Calculated properties

Formula, Symmetry, Case, Method, Remark, Result
gaseous Mo(cod)(CO)2, -, "name: dicarbonyl(1,5-cyclooctadiene)molybdenum", ωB97X-D3(BJ), -, "Hirshfeld atomic charge of Mo 0.42 e; Hirshfeld charge on the 1,5-cyclooctadiene ligand -0.10 e; minimum Hirshfeld fragment charge of one carbonyl ligand -0.18 e; maximum Hirshfeld ligand charge q_max(CO) -0.13 e"
AlH2I* → AlHI* + H* on the Al-terminated Al3Ta(110) surface, -, -, RPBE//rev-vdW-DF2, the top lies below the separated reactants or products, transition-state energy relative to the adsorbed reactant 0.57 eV; transition-state energy relative to the gas-phase reactant -1.15 eV
reaction Ni(CH2CHCH2)2(g) + SiH3N(CH3)2(g) → NiSi(s) + 2 CH3CHCH2(g) + HN(CH3)2(g), -, -, ωB97M-V with measured sublimation enthalpies and rev-vdW-DF2's formation energy of the solid, this method missed its lab check, enthalpy of reaction at 298 K -3.12 eV
Si-Cl cleavage by HF(aq) in Si(OH)3-Cl, -, "with 3 extra water molecules treated explicitly, 1 mol L⁻¹ etchant, direct pathway involving no adduct", LC-ωPBE-D3(BJ)/SMD//B3LYP-D4, this method missed its lab check; the change with temperature is unreliable, log10(k_Eyring/s⁻¹) per bond at 80 °C with 1 mol/L etchant 4.1
N dangling bond (backed by three Al) with added H near the interface of Al2O3 on Al0.25Ga0.75N(0001), -, "distance from interface 2 1.3 Å, within Al0.25Ga0.75N, (000-1) N-face in contact with Al2O3", r²SCAN, one site in one model; this method missed its lab check, "N-H bond length, charge state 0 1.027 Å; nitrogen–hydrogen harmonic stretching wavenumber, charge state 0 3366 cm-1; anharmonic N-H stretch LVM frequency, charge state 0 3216 cm-1; N-D stretch frequency in the harmonic approximation, charge state 0 2460 cm-1; anharmonic fundamental N–²H stretch wavenumber, charge state 0 2379 cm-1"
"HCN/hydroxylated α-Al2O3(0001), bridging OH density 15.3 nm⁻²", -, "adsorbed without dissociation, 0.73/nm²", r2SCAN+rVV10, -, E_def(surface) 0.04 eV; energy cost of distorting the adsorbate from its free geometry to its adsorbed geometry 0.04 eV; interaction energy between the deformed adsorbate and the deformed surface -0.50 eV; change in nonlocal dispersion energy on adsorption -0.10 eV; change in zero-point energy upon adsorption 0.03 eV; highest normal-mode wavenumber of the adsorbate in the harmonic approximation 2984 cm-1
bare AlN(10-10), -, "F atom (bonded to W; F-W 1.87 Å) of intact adsorbed WF6, coverage 1.08 per nm²", r2SCAN ΔSCF on r2SCAN+rVV10 geometries, "not checked against measurements; partly dissociated, with a bond stretched by over 18%; at best metastable, as a reacted form is lower", initial-state part of BE(F 1s) − BE(1s of W-bonded F in WF6 gas) -1.65 eV
Ir, Fm-3m, "randomly placed interstitial B atoms, 12.0 per 100 lattice sites, atoms at rest, averaged over directions", r2SCAN + Kubo-Greenwood on PBEsol geometries, "not checked against measurements; spin-orbit coupling, which is left out, would probably raise it", ρ_0 21.7 micro-ohm cm; residual electrical resistivity normalized by defect concentration 1.8 μΩ cm per % of sites
CH3C(CH2)N on Si-terminated hexagonal MoSi2(10-11), -, -, rev-vdW-DF2, -, net atoms-in-molecules (AIM) charge of the adsorbate -1.33 e; adsorption-induced work function shift Δφ for a surface area of 1.07 nm² per adsorbate -0.77 eV; upper end of the adsorbate's harmonic vibrational spectrum 3022 cm-1
gas-phase dissociative ionization e⁻ + ZnEtI → ZnEt⁺ + I + 2 e⁻, -, -, ωB97M-V//ωB97X-D3(BJ), not checked against measurements, 0 K thermochemical threshold energy 10.36 eV
a-InGaZnO4 cooled at a rate of 3 × 10¹² K/s, -, O atom (of those within 4 Å) whose 1s level changes most at an O vacancy holding one H (charge +1), HSE06 ΔSCF on r2SCAN geometries, "not checked against measurements; a learned potential made the glass; without the cell's charged background, about 0.2 eV higher per unit of positive charge; some sites include a lasting rearrangement of the glass", "average O 1s binding energy shift of 21 sites with respect to the O average in the defect-free film -0.07 eV; XPS binding-energy shift of O 1s from the oxygen average in the defect-free film (lowest value among 21 sites) -1.25 eV; maximum ΔE_B(O 1s) over 21 sites, referenced to the mean for O in the defect-free film 0.93 eV; O 1s core-level binding energy shift relative to the O average in the defect-free film, averaged over the 3 sites bonded to 2 In and 1 Ga -0.25 eV; O 1s core-level binding energy shift relative to the O average in the defect-free film, averaged over the 3 sites bonded to 1 In and 2 Ga 0.53 eV"
dissociative attachment process e + GaF2Cl → Cl + GaF2⁻ in the gas phase, -, -, CCSD(T)//ωB97X-D3(BJ), not checked against measurements, 0 K thermochemical threshold energy 1.27 eV
surface decomposition of Mo(C6H6)* to Mo* + C6H6* over Mo(110), -, -, optB88-vdW//rev-vdW-DF2, the same calculation in rev-vdW-DF2 missed its lab check, transition-state energy relative to the adsorbed reactant 0.31 eV
(111)-oriented Si slab terminated with one H per top atom and then given 5.2 Br-for-H substitutions per nm², -, "recoil ejection of SiBr from the surface, whole SiBr group kicked along the outward surface normal, 3 Si–Si bonds to the surface, group's Si atom 2.23 Å below the topmost atom, 1.15 nm² cell, 0 K", r²SCAN, -, mean length of its Si-Si bonds to the surface (before the kick) 2.35 Å; Si-Br bond length within the group (before the kick) 2.24 Å; summed Bader atomic charges of the moiety before the momentum kick -0.10 e
amorphous In-Ga-Zn oxide (In:Ga:Zn = 2:2:1), -, "Zn atom (bonded to 4 O; to 5 O without the defect; 2.41 Å from the defect) at interstitial H (charge -1; as a hydroxyl; nearest metals Zn at 2.3 Å, Zn at 2.4 Å, Ga at 2.7 Å, Zn at 2.7 Å and Ga at 2.7 Å)", r²SCAN, "such values missed their lab check; a learned potential made the glass; the structure isn't a minimum in HSE06; metals trap two of the electrons, and in HSE06 such forms are almost never as stable as charge +1", ⁶⁷Zn quadrupolar coupling constant C_Q -23.7 MHz; quadrupole asymmetry parameter η 0.79
Ge–O bond cleavage in Ge(OH)3-OSi(OH)3 (a cluster model of SiGe oxide) by aqueous HF2⁻, -, "with 3 extra explicit water molecules and 1 M etchant, via an associative route", PBE0-D3(BJ)/SMD//B3LYP-D4, this method missed its lab check, "relative Gibbs energy of the pre-reactive complex (25 °C, separated reactants as zero) -8.3 kJ mol⁻¹; free energy of the Ge–F bond-forming transition state TS1 relative to the isolated reactants at 25 °C 14.4 kJ mol⁻¹; relative Gibbs energy of the intermediate adduct (25 °C, separated reactants taken as zero) 2.2 kJ mol⁻¹; free-energy change from the separated reactants to the second transition state (Ge–O bond scission accompanied by hydrogen transfer) at 25 °C 19.7 kJ mol⁻¹; ΔG of the product complex vs. separated reactants (25 °C) -16.3 kJ mol⁻¹"
the gas-phase reaction HfCl3(NEt2) → HfHCl3 + EtN=CHMe, -, -, r2SCAN-D4//PBE0-D3(BJ), not checked against measurements, ΔrH(298 K) 214.4 kJ mol⁻¹
O adatom on Ru(0001) precovered with 2.0 CH2CHCHCH2 per nm², -, simulation cell of 1.02 nm² in the surface plane, optB88-vdW//rev-vdW-DF2, the same calculation in rev-vdW-DF2 missed its lab check on clean surfaces, "E_f (vs. H2O(g), H2(g)) -0.69 eV; change in adsorbate binding energy from the clean surface (positive = weakened, negative = strengthened) -0.01 eV"
conversion of adsorbed CH3N(CH2)CH2CH(CH3)O and adsorbed oxygen into adsorbed CH3N(CH)CH2CH(CH3)O and adsorbed OH on Ni(111), -, -, harmonic transition-state theory on r2SCAN+rVV10//rev-vdW-DF2, the same calculation in rev-vdW-DF2 missed its lab check on barriers, "log10 k_fwd (s⁻¹ per site, unit coverages) at 200 °C 3.5; log10 k_fwd (s⁻¹ per site, unit coverages) at 300 °C 5.2; log10 k_fwd (s⁻¹ per site, unit coverages) at 400 °C 6.5; log10 k_b (s⁻¹ per site, unit coverages) at 300 °C 4.0"
gas-phase dissociation MeC≡CMe → CH3CCCH2 + H, -, parent molecule: 2-butyne, r2SCAN-D4//ωB97X-D3(BJ), not checked against measurements, 0 K bond dissociation energy 3.51 eV
cobalt monosilicide (CoSi), "P213, No. 198", -, PBEsol, not checked against measurements, "energy of formation of a Schottky defect per formula unit in the dilute limit 3.27 eV; exchange antisite (A_B + B_A) formation energy, defects far apart 5.36 eV; cobalt vacancy-interstitial pair formation energy, defects far apart 5.88 eV; silicon vacancy-interstitial pair formation energy, defects far apart 8.91 eV"
Sb adatom on a free-standing 1H-WSe2 monolayer with a nearest-neighbour Se divacancy in the top layer, -, "at its adsorption site for approach from above, sheet supercell of 79 atoms", r2SCAN+rVV10, -, E_HOMO − E_vac (atom side) -5.33 eV; lowest unoccupied eigenvalue aligned to the electrostatic vacuum potential on the atom's side -5.06 eV
amorphous GaZnO_x (Ga/Zn = 1/1), -, "Zn atom (neighbours O at 1.89, 1.93, 1.97 and 2.03 Å; nearest metal Zn at 2.96 Å; 5.11 Å from the defect) at an O vacancy holding one H (charge 0; as H on metal; the missing O was bonded to 2 Ga and 1 Zn; nearest metals Ga at 1.9 Å, Ga at 1.9 Å, Zn at 2.0 Å, Ga at 3.6 Å and Ga at 3.6 Å)", HSE06 on r2SCAN geometries, not checked against measurements; a learned potential made the glass; it may ionize in a larger cell; the isotropic part lacks core polarization; this form is never the stable one in HSE06, isotropic value of the ⁶⁷Zn hyperfine A tensor 14.6 MHz; smallest-magnitude ⁶⁷Zn A-tensor principal component 13.3 MHz; ⁶⁷Zn HFC tensor principal value of intermediate magnitude 13.9 MHz; principal ⁶⁷Zn hyperfine coupling constant of largest magnitude 16.6 MHz
"amorphous SiO2 with a methylated surface, used as a model of SiOCH, having 2.8 Si-CH3 and 1.4 OH per square nanometer", -, "bis(ethylcyclopentadienyl)ruthenium adsorbed on a full inhibitor layer of pivalic acid (bound by tBuCOOH + OH* → C5H9O2* + H2O; 0.7 per nm²), lateral cell area: 1.45 nm²", transition-state theory on HSE06-D3(BJ)//r2SCAN+rVV10, not checked against measurements; one patch of a glass that a learned potential made; the slab may have a lower form; with estimated vibrations, "molecular desorption activation energy from the local Arrhenius slope at 250 °C 0.73 eV; log10[k_des,mol (s⁻¹)] at 150 °C 9.6; log10[k_des,mol (s⁻¹)] at 250 °C 11.2; log10[k_des,mol (s⁻¹)] at 350 °C 12.3"
gas-phase reaction Cr(C6H6)(CO)3 → Cr(CO)3 + C6H6, -, -, ωB97M-V//PBE0-D3(BJ), "not checked against measurements; unsure, as CCSD(T) disagrees; a ground state's spin is unsure", BDE at 298 K 264.0 kJ mol⁻¹; Gibbs free energy change of the reaction at 298 K and 1 bar 197 kJ mol⁻¹; Gibbs free energy change of the reaction at 500 K and 1 bar 152 kJ mol⁻¹; Gibbs free energy change of the reaction at 700 K and 1 bar 107 kJ mol⁻¹
clean GaP(110), -, "reaction N (adatom) + P (top layer) → N (top layer) + P (adatom) (an adatom's exchange into the top layer), 1.25 nm² cell", r2SCAN+rVV10, not checked against measurements, "reaction energy (ΔE_rxn) 0.91 eV; ΔE_rxn, product at the best site found -0.19 eV"
"MeSO3H adsorbed on hydroxylated monoclinic HfO2(-111), with 2.3 terminal OH and 2.3 bridging OH per nm²", -, "adsorbed without dissociation, 0.76/nm²", HSE06-D3//r2SCAN+rVV10, "not checked against measurements; at best metastable, as a reacted form is lower in r2SCAN+rVV10", adsorption energy (negative if bound) -1.50 eV
wurtzite ZnO, P63mc, "N on O's site next to interstitial H, charge 0, atom: O with 4 Zn at 1.97 to 1.99 Å, 2.8 Å from the defect", r²SCAN, -, O Bader charge q (ground state) -1.27 e; change in O Bader charge relative to the perfect crystal 0.00 e
gaseous ScCl2(OEt)⁺, -, "doublet, cation of: dichloro(ethoxo)scandium", ωB97X-D3(BJ), -, distance from the scandium centre to a ligand chlorine atom 2.218 Å; Sc–O distance 2.074 Å; Cl-Sc-Cl bond angle 120 deg; Cl-Sc-O bond angle 106 deg
gaseous Mo(PF3)6, -, -, PBE0-D3(BJ), -, electric dipole moment 0.01 D; HOMO level -7.92 eV; computed HOMO–LUMO energy gap 6.47 eV; vibrational energy at 0 K 170.9 kJ mol⁻¹; S°(298 K) 793 J/(mol K)
SrNi12B6, "R-3m, No. 166", structure optimized with r2SCAN, PBEsol + Boltzmann transport with a constant mean free path, the same calculation in r2SCAN missed its lab check, Hall carrier concentration n_H at 295 K (from the magnitude of the mean R_H) 6.35 ×10²² cm⁻³; Hall mobility μ_H at 295 K per nanometer of mean free path 0.691 cm2/V·s
(2×1)-reconstructed Si(100) with each dimer atom capped by a single Cl compared with amorphous SiO2 bearing 4.1 OH/nm², -, "initial uptake of Si2H6 with no inhibitor, gas-phase precursor at a pressure of 10 Pa", transition-state theory on HSE06-D3(BJ)//r2SCAN+rVV10 (no better than guessing on published processes), "r2SCAN+rVV10 missed its lab check on sticking probabilities; first steps on ideal surfaces, not a film's selectivity; one patch of a glass that a learned potential made; the limits are for a further step that takes 1 s or no time; the slab has a lower form; this approach missed its lab check on selectivity; uptake on Cl-terminated Si is rough", lower-bound log10 uptake selectivity (rate on Cl-terminated Si over rate on SiO2) at 400 °C -7.7; lower-bound log10 uptake selectivity (rate on Cl-terminated Si over rate on SiO2) at 500 °C -6.6; lower-bound log10 uptake selectivity (rate on Cl-terminated Si over rate on SiO2) at 600 °C -5.7; upper limit at 400 °C of log10(uptake rate on Cl-terminated Si / uptake rate on SiO2) -1.7; upper limit at 500 °C of log10(uptake rate on Cl-terminated Si / uptake rate on SiO2) -1.3; upper limit at 600 °C of log10(uptake rate on Cl-terminated Si / uptake rate on SiO2) -1.0